Within DFT-PBE, the (001) surface of diamond cubic Si (Fd-3m) (16.3 Å film, hydrogen-capped) is found to have an EA of 3.94 eV. The (100) surface of PdPtS2 (P2/m) (9.2 Å film) was studied in DFT-PBEsol, where its EA equals 5.32 eV. Within DFT (LDA), a two-dimensional crystal of Pt2SSe3 (Pm) (2 layers thick) (remark: doubtful) is found to have an EA of 4.78 eV. Within DFT-PBEsol, the HfO4Ti(100) surface (C2/m) (15.1 Å slab) is found to have an EA of 3.75 eV. The (010) surface of AlNbO4 (Pbcn) (16.9 Å film) was studied in DFT-PBEsol, where its EA equals 4.15 eV. A two-dimensional crystal of BiGeSbTe4 was studied in DFT-PBEsol (remark: doubtful), where its EA equals 4.78 eV. the GeN4Si2(010) surface (P2_1/m) (4.5 Å slab) was studied in HSE06@PBE, where its EA equals 4.85 eV. As measured, CdTe (zinc blende, F-43m) has an electron affinity of 4.3 eV. the zinc blende CdTe(110) surface (4.6 Å slab) was studied in revPBE, where its EA equals 2.96 eV. In the lab, Bi2Te3 (R-3m) shows an electron affinity of 5.2 eV. A two-dimensional crystal of Bi2Te3 (R-3m) (2 layers thick) was studied in PBE+D3(BJ), where its EA equals 4.40 eV. the O6TeY2(10-11) surface (R-3) (9.8 Å slab) was studied in HSE06@PBE, where its EA equals 2.60 eV. the AlGaN3Sc(110) surface (I4mm) (8.6 Å slab) was studied in vdW-DF, where its EA equals 2.45 eV. As measured, Se2Sn (P-3m1) has an electron affinity of 5.18 eV (n-type). the Se2Sn(110) surface (I-42d) (10.2 Å slab) was studied in HSE06@PBE, where its EA equals 4.54 eV.